First-principles data

Zr2N2Se (No. 194), at 4 GPa
functional: r²SCAN
remark: without LO-TO splitting
highest phonon wavenumber at q = 0 (without LO–TO splitting): 655 1/cm

anti-ThCr2Si2-type Gd2BiO2, under biaxial strain of -1% in the (001) plane
functional: GGA-PBEsol
remark: without LO-TO splitting
highest phonon wavenumber at q = 0 (without LO–TO splitting): 518 1/cm

BaMnGa2Ge (No. 123), under biaxial strain of +2.4% in the (100) plane
functional: HSE06
remark: without LO-TO splitting
highest phonon wavenumber at q = 0 (without LO–TO splitting): 325 1/cm

LuRhAu2 (No. 123), constrained to the ScRhAu2 lattice
functional: HISS
remark: without LO-TO splitting
highest phonon wavenumber at q = 0 (without LO–TO splitting): 188 1/cm

BaAuH3 (R3m)
functional: GGA-PBEsol
remark: without LO-TO splitting
highest phonon wavenumber at q = 0 (without LO–TO splitting): 1616 1/cm

CaBeAsH (No. 156)
functional: GGA-PBEsol
remark: without LO-TO splitting
highest phonon wavenumber at q = 0 (without LO–TO splitting): 1429 1/cm

Ba2SrCdS4 (No. 10)
functional: MACE-MPA-0 (machine-learned potential)
remark: without LO-TO splitting
highest phonon wavenumber at q = 0 (without LO–TO splitting): 241 1/cm

ZrTi2CuIn2 (No. 139)
functional: GGA-PBEsol
remark: without LO-TO splitting
highest phonon wavenumber at q = 0 (without LO–TO splitting): 254 1/cm

orthorhombic bismuth metasilicate (No. 36), biaxially strained by -1.5% in the (100) plane, cell otherwise fixed
functional: GGA-PBEsol
remark: without LO-TO splitting
highest phonon wavenumber at q = 0 (without LO–TO splitting): 1017 1/cm

Sr2TeBr2 (No. 166), +2.25% strain along the [0001] axis, no transverse cell relaxation
functional: rev-vdW-DF2
remark: without LO-TO splitting
highest phonon wavenumber at q = 0 (without LO–TO splitting): 158 1/cm

InGa2Sb3 (I-4m2), at 2 GPa
functional: GGA-PBEsol
remark: without LO-TO splitting
highest phonon wavenumber at q = 0 (without LO–TO splitting): 220 1/cm

InAlSe2 (C2/c)
functional: SG4
remark: without LO-TO splitting
highest phonon wavenumber at q = 0 (without LO–TO splitting): 398 1/cm

BaNiBr6 (No. 166)
functional: r²SCAN
remark: without LO-TO splitting
highest phonon wavenumber at q = 0 (without LO–TO splitting): 262 1/cm

Na2PtI6 (R-3), +1.5% uniaxial strain along [11-20]
functional: rVV10
remark: without LO-TO splitting
highest phonon wavenumber at q = 0 (without LO–TO splitting): 163 1/cm

Co2NiGe2 (No. 160), -1.6% [11-20] uniaxial strain
functional: SevenNet-l3i5 (machine-learned potential)
remark: without LO-TO splitting
highest phonon wavenumber at q = 0 (without LO–TO splitting): 269 1/cm

NiCuN (No. 129), at 12 GPa
functional: HSE06
remark: doubtful: it relaxed to a cell whose proportions differ from the given one's by over 8%; without LO-TO splitting
highest phonon wavenumber at q = 0 (without LO–TO splitting): 606 1/cm

RbSnInF6 (No. 1)
functional: GGA-PBEsol
remark: without LO-TO splitting
highest phonon wavenumber at q = 0 (without LO–TO splitting): 488 1/cm

Al2PSb (No. 26), -1.2% [001] uniaxial strain
functional: r²SCAN
remark: without LO-TO splitting
highest phonon wavenumber at q = 0 (without LO–TO splitting): 428 1/cm

Ta2TiSi3C6 (No. 156), [0001], [11-20] shear strain component = +1.2%
functional: GGA-PBEsol
remark: without LO-TO splitting
highest phonon wavenumber at q = 0 (without LO–TO splitting): 769 1/cm

Bi3SbSe2Te4 (No. 160), +1.5% [1-100] uniaxial strain
functional: PET-OMat-S+D3(BJ) (machine-learned potential)
remark: without LO-TO splitting
highest phonon wavenumber at q = 0 (without LO–TO splitting): 166 1/cm

SrMgZnGa2 (I-4m2), +1.5% biaxial strain in the (110) plane
functional: HSE06
remark: without LO-TO splitting
highest phonon wavenumber at q = 0 (without LO–TO splitting): 232 1/cm

WPtAu (No. 107)
functional: GGA-PBEsol
remark: without LO-TO splitting
highest phonon wavenumber at q = 0 (without LO–TO splitting): 183 1/cm

Ca2Zn3CdSe4Te2 (No. 1)
functional: r²SCAN
remark: without LO-TO splitting
highest phonon wavenumber at q = 0 (without LO–TO splitting): 239 1/cm

Hf4CN2 (No. 139)
functional: PET-OMat-S (machine-learned potential)
remark: without LO-TO splitting
highest phonon wavenumber at q = 0 (without LO–TO splitting): 642 1/cm

CaGa2Se2Te2 (No. 66)
functional: PET-OMAD-S (machine-learned potential)
remark: without LO-TO splitting
highest phonon wavenumber at q = 0 (without LO–TO splitting): 257 1/cm

β-beryllium oxide, +2% strain along the [110] axis, no transverse cell relaxation
functional: Tersoff (force field)
remark: doubtful: the cell isn't fully relaxed; without LO-TO splitting
highest phonon wavenumber at q = 0 (without LO–TO splitting): 1945 1/cm
experiment: unstrained BeO (bromellite, P63mc): highest zone-centre phonon 1097 cm⁻¹ (Raman)

Mg2BN2I (No. 15)
functional: GGA-PBEsol
remark: without LO-TO splitting
highest phonon wavenumber at q = 0 (without LO–TO splitting): 1696 1/cm

HgZn3STe3 (No. 156), under biaxial strain of +0.8% in the (10-10) plane
functional: MACE-MPA-0 (machine-learned potential)
remark: without LO-TO splitting
highest phonon wavenumber at q = 0 (without LO–TO splitting): 267 1/cm

MgRuGa (I4mm)
functional: GGA-PBEsol
remark: without LO-TO splitting
highest phonon wavenumber at q = 0 (without LO–TO splitting): 315 1/cm

MgYScPd2 (No. 119)
functional: HSE06
remark: without LO-TO splitting
highest phonon wavenumber at q = 0 (without LO–TO splitting): 327 1/cm

Au4Ag (I4/mmm)
functional: PET-OMat-S (machine-learned potential)
remark: without LO-TO splitting
highest phonon wavenumber at q = 0 (without LO–TO splitting): 143 1/cm

Ga5PAsSb3 (R3m), -0.8% biaxial strain in the (10-10) plane
functional: r²SCAN
remark: without LO-TO splitting
highest phonon wavenumber at q = 0 (without LO–TO splitting): 351 1/cm